DFT results

Ca–Co pair (neutral atoms, isolated), b = 0 trajectory on the lowest electronic state found, as a function of relative translational energy; scalar-relativistic MP2 (remark: not checked against measurements; far from CCSD(T), as second order isn't enough); r_min(E = 3 eV): 1.388 Å; r_min(E = 10 eV): 1.266 Å; r_min(E = 30 eV): 1.111 Å
Al-doped, O-deficient anatase TiO2 (2 Al_Ti + 1 V_O in 16 f.u.), lowest in energy of the arrangements tried, relaxed to σij = 0, P2/m space group, indexed on the ideal anatase cell with a ≤ b; PBEsol on r2SCAN+rVV10 geometries (remark: not checked against measurements; its symmetry isn't settled); average Born effective charge of Ti along the a axis: 6.23 e; average Z*bb(Ti): 6.01 e; avg. Ti Born effective charge (BEC, cc component): 5.50 e; average Born effective charge of Al along the a axis: 3.85 e; average Z*bb(Al): 2.81 e; avg. Al Born effective charge (BEC, cc component): 3.55 e